{"formula": "Mg₂N₃V", "sg": "Cmc2₁, #36", "xc": "r2SCAN+rVV10", "calculated band gap [eV]": 2.18}
{"formula": "AgInTe2", "sg": "I-42d", "measured": "band gap 0.96 eV (chalcopyrite)", "xc": "HSE06", "calculated band gap [eV]": 0.99}
{"formula": "GeLu₇Nb₇O₃₂W", "sg": "P2, #3", "xc": "DD-RSH-CAM with spin-orbit coupling", "calculated band gap [eV]": 3.45}
{"formula": "ordered CaTe₀.₅Se₀.₅", "sg": "P6̄m2, #187", "xc": "r2SCAN+rVV10", "calculated band gap [eV]": 2.06}
{"formula": "NbPt₄V", "sg": "Pmmm, #47", "xc": "HSE06", "calculated band gap [eV]": 0.00}
{"formula": "Sr2Pt(OH)2S2", "sg": "C2/m", "xc": "HSE06", "calculated band gap [eV]": 1.90}
{"formula": "KO₆Rb₃Te₂", "sg": "P3̄, #147", "xc": "HSE06", "calculated band gap [eV]": 4.78}
{"formula": "AgK₂SbTe₃", "sg": "P2₁3, #198", "xc": "HSE06", "calculated band gap [eV]": 1.91}
{"formula": "Se₂SnSr", "sg": "P2₁/c, #14", "xc": "r2SCAN+rVV10", "calculated band gap [eV]": 1.22}
{"formula": "CsDySe₃Zn", "sg": "Cmcm, #63", "xc": "DD-r2SCANH", "remark": "4f levels left out", "calculated band gap [eV]": 3.74}
{"formula": "Be₇HgPo₈", "sg": "C2, #5", "xc": "HSE06", "calculated band gap [eV]": 1.74}
{"formula": "CsLiO", "sg": "P2₁/c, #14", "xc": "DD-r2SCANH with spin-orbit coupling", "calculated band gap [eV]": 5.23}
{"formula": "CuHfKTe₃", "sg": "Cmcm, #63", "xc": "HSE06", "calculated band gap [eV]": 0.31}
{"formula": "NiAs-type MgS", "xc": "r²SCAN", "calculated band gap [eV]": 4.07}
{"formula": "Br₄GeRb₂", "sg": "Pnma, #62", "xc": "HSE06", "calculated band gap [eV]": 4.27}
{"formula": "HgZn4BeTe6", "sg": "P-421m", "xc": "G0W0 with spin-orbit coupling", "calculated band gap [eV]": 2.02}
{"formula": "MgO₆V₂", "sg": "C2/m, #12", "xc": "r²SCAN", "calculated band gap [eV]": 2.97}
{"formula": "C₃H₁₀PO₃N", "sg": "P2₁, #4", "xc": "DD-RSH-CAM", "calculated band gap [eV]": 10.17}
{"formula": "Ga₂NdO₆Sm", "sg": "P2₁/m, #11", "xc": "HSE06", "remark": "4f levels left out", "calculated band gap [eV]": 5.64}
{"formula": "Sr3Cd3Si4O14", "sg": "P1", "xc": "HSE06", "calculated band gap [eV]": 4.47}
{"formula": "1T-S₂Zr", "measured": "band gap 1.82 eV", "xc": "DD-r2SCANH with spin-orbit coupling", "calculated band gap [eV]": 1.95}
{"formula": "ClGaMgOS", "sg": "P3̄m1, #164", "xc": "r2SCAN+rVV10", "calculated band gap [eV]": 3.34}
{"formula": "Al₆AsP₅", "sg": "P31m, #157", "xc": "DD-r2SCANH with spin-orbit coupling", "calculated band gap [eV]": 2.86}
{"formula": "Rb2AcF5", "sg": "Cmcm", "xc": "HSE06", "calculated band gap [eV]": 7.72}
{"formula": "Mo₃O₁₂V₂", "sg": "C2/c, #15", "xc": "r2SCAN+U", "calculated band gap [eV]": 1.14}
{"formula": "AlMg₆SbTe₇Zn", "sg": "Pma2, #28", "xc": "r2SCAN+rVV10", "calculated band gap [eV]": 2.34}
{"formula": "BiH₂LiO₄", "sg": "C2/c, #15", "xc": "HSE06", "calculated band gap [eV]": 3.07}
{"formula": "Br₂Zr", "sg": "P6₃/mmc, #194", "xc": "HSE06+D3", "calculated band gap [eV]": 1.01}
{"formula": "CdFH₂O₃Tl", "sg": "P2₁, #4", "xc": "HSE06+D3", "calculated band gap [eV]": 2.29}
{"formula": "AsNThZn", "sg": "R3̄m, #166", "xc": "r2SCAN+rVV10", "calculated band gap [eV]": 0.95}
{"formula": "Ca₃Ga₂Ge₃O₁₂", "sg": "Ia3̄d, #230", "xc": "PBEsol", "calculated band gap [eV]": 3.18}
{"formula": "MgCdZn2Be4Te8", "sg": "P1", "xc": "HSE06", "calculated band gap [eV]": 2.79}